Simulation summary

According to r²SCAN, La2FeIr3P4 in P-4m2 has a states at the Fermi level per eV per atom of its element (La 5d) of 0.43, a states at the Fermi level per eV per atom of its element (La 4f) of 0.076, a states at the Fermi level per eV per atom of its element (Fe 3d) of 1.37, a states at the Fermi level per eV per atom of its element (Ir 5d) of 0.34 and a states at the Fermi level per eV per atom of its element (P 3p) of 0.19.